Calculated properties

hybrid DFT (HSE06) predicts that NaNpI$_{4}$ in C2/m, #12 has a calculated E$_{gap}$ of 2.58 eV.
r2SCAN+rVV10 predicts that Y$_{3}$P$_{2}$Te in P6$_{3}$/mmc, #194 has a calculated E$_{gap}$ of 0.00 eV.
DFT (r2SCAN) gives Pd$_{3}$Cu$_{2}$Zn in P$\bar{3}$m1, #164 a calculated E$_{gap}$ of 0.00 eV.
DFT (r2SCAN) predicts that Ag14GaSn in Amm2 has a calculated E$_{gap}$ of 0.00 eV.